HSE06+D3 run on rhombohedral AlHS in R3m finished: highest vibration at Γ, without the longitudinal shift, in HSE06 = 1999 cm⁻¹, share of the strongest infrared line in the strength of all, in HSE06 = 45 %, strength of the strongest infrared line in HSE06 = 818 km/mol per formula unit, strength per volume of all the infrared lines in HSE06 = 33.86 km/mol per Å³
r2SCAN+rVV10 run on CsTlBr3 in Fm-3m, (111) surface, another cut finished: surface energy = 0.2 J/m2
HSE06 hybrid DFT run on rhombohedral GdCuO2 in R-3m finished: calculated least direct gap = 3.99 eV
r2SCAN meta-GGA run on monoclinic yttrium oxyfluoride (YOF) in P2/c, temperature: 300 finished: mean lattice thermal conductivity with one isotope of each element at 300 K by the Boltzmann equation in r2SCAN = 2.42 W/(m K), share of the heat-carrying phonons' scattering that is by four-phonon collisions at 300 K by the Boltzmann equation in r2SCAN = 8.3 %, free path beyond which half of the heat is carried at 300 K by the Boltzmann equation in r2SCAN = 21.8 nm
r2SCAN+rVV10 run on β-KBiSe2 finished: net magnetic moment = 0.0 μB/atom
r2SCAN meta-GGA run on orthorhombic CoRu in Pmma finished: largest atomic moment = 1.68 μB, magnetisation = 0.00 T, size of the spin polarisation at Fermi level = 0.00 %, lead of parallel spins over the best other order = -28 meV per magnetic atom
r2SCAN meta-GGA run on Ru4ZnSi3 in R-3m finished: volume = 13 Å³/atom
r2SCAN meta-GGA run on orthorhombic MgTaCoB6 in Pmma finished: density = 6.89 g/cm³, energy above competing phases = 63 meV/atom, cohesive energy = 6.09 eV/atom, states at Fermi level = 0.25 per eV per atom
r2SCAN meta-GGA run on rhombohedral Tb12P3Se10 in R-3m finished: width of the clear window above the lowest plasmon = 0.00 eV, width of the hyperbolic range of photon energy = 0.00 eV, chroma C* = 20, lightness L* = 44, redness a* = 15, yellowness b* = -13
r2SCAN+rVV10 run on triclinic ordered Cs2TeSe1.5S0.5 (001) in P1 finished: surface energy = 0.3 J/m2
r2SCAN+rVV10 run on praseodymium stannate pyrochlore finished: bulk modulus = 183 GPa
r2SCANh run on tetragonal AgCuO2 in I41/a finished: formation energy = -0.4 eV/atom